loss of one H atom from adsorbed CH3CH(CH3)NCHCHNC(CH3)CH3 to the Ni/Si-terminated NiSi(111) surface, leaving CH3CH(CH3)NCHCHNC(CH2)CH3* and H* by harmonic transition-state theory on r²SCAN+rVV10//rev-vdW-DF2 (remark: the same calculation in rev-vdW-DF2 missed its lab check on barriers) => common logarithm of the rate constant of the back reaction in s⁻¹ per site, at 300 °C and unit coverages -2.8